DFT results

We ran r2SCAN+rVV10 on Ba$_2$SeTe in R$\bar{3}$m (at 600 K) and found that its intragrain lattice thermal conductivity along a for a grain size of 100 nm is 2.0 W m-1 K-1, its single-grain lattice thermal conductivity κ$_l$ (b axis, 100 nm grain) is 2.0 W m-1 K-1 and its intragranular κ$_{lat}$ along the c axis (grain size 100 nm) is 2.2 W m-1 K-1.
We ran r2SCAN + spin-orbit coupling on electrons as charge carriers in orthorhombic CaCl$_2$ in Pnnm and found that its Seebeck coefficient α for a doping density of 1e+18/cm³ at 600 K is -605 μV K⁻¹, its Seebeck coefficient α for a doping density of 1e+19/cm³ at 600 K is -408 μV K⁻¹, its Seebeck coefficient α for a doping density of 1e+20/cm³ at 600 K is -226 μV K⁻¹ and its Seebeck coefficient α for a doping density of 1e+21/cm³ at 600 K is -122 μV K⁻¹.